| Compound | System | Functional | Remark | Result |
|---|---|---|---|---|
| unbroken Si–O bond near the interface of nitrided SiO₂ on (001) silicon | 0.9 Å into the amorphous SiO2 from interface 1, total charge 0, reaction: among the atoms of Si-O + H2O, a step that breaks O-H and forms Si-O and O-H | HSE06 | one path at one site in one model; a more direct path may be much lower; a higher saddle may be missing; not checked against measurements | reverse barrier 0.52 eV |
| polar orthorhombic (Pca21) ZrO₂ with Sc on 6.25% of the cation sites and Cl on 3.12% of the anion sites | stress-free, one quasi-random Zr30Sc2O62Cl2 cell | r2SCAN+rVV10 | - | mean Born effective charge of Sc 3.94 e; mean Born effective charge of Zr 5.36 e; mean Born effective charge of O -2.68 e; mean Born effective charge of Cl -1.18 e |